Simulation summary

LAK predicts that Ca3InO [Pm-3m, no. 221] (external pressure of 2 GPa) has a density of states within about 0.2 eV of the Fermi energy of 0.613 states/eV per atom. r²SCAN gives PbGe3Si [Imm2] (+1.5% uniaxial strain along [010]) a density of states within about 0.2 eV of the Fermi energy of 0.063 states/eV per atom, a ΔE vs. the undeformed cell of 1.552 meV per atom and a uniaxial stress σ (positive in tension) of 1.295 GPa. r2SCAN-L predicts that ScRhPtAu [Pmmm, no. 47] has a density of states within about 0.2 eV of the Fermi energy of 0.774 states/eV per atom and a Fermi-surface average of vF of 3.374 10⁵ m/s. r²SCAN gives BaLa2Se3 [P-3m1, no. 164] (shear strain of +3.6% between the [11-20] and [0001] directions) a density of states within about 0.2 eV of the Fermi energy of 0.456 states/eV per atom, a ΔE vs. the undeformed cell of 5.824 meV per atom and a shearing stress of 1.697 GPa. As measured, unstrained CoNi3 (Fm-3m) has an ordered moment of 1.9 μB (for Co, neutron diffraction). DFT-LDA predicts that CoNi3 [R-3m] (+2.4% biaxial strain in the (0001) plane) has a density of states within about 0.2 eV of the Fermi energy of 1.391 states/eV per atom, a Fermi-surface average of vF of 2.618 10⁵ m/s, a spin polarization near the Fermi level of -74.65 % and a maximum local spin moment of 1.646 Bohr magnetons. MS2 gives CdSnSe2 [P4/mmm, no. 123] a density of states within about 0.2 eV of the Fermi energy of 0.179 states/eV per atom and a Fermi-surface average of vF of 7.448 10⁵ m/s. r²SCAN gives MoCoSi [P-62m] (on the lattice of TiCoSi) (remark: doubtful: the average over energy may be far from the value at the Fermi level itself, and can even change the other way) a density of states within about 0.2 eV of the Fermi energy of 1.020 states/eV per atom. mBEEF gives CSi3 [Fmm2, no. 42] a density of states within about 0.2 eV of the Fermi energy of 0.051 states/eV per atom.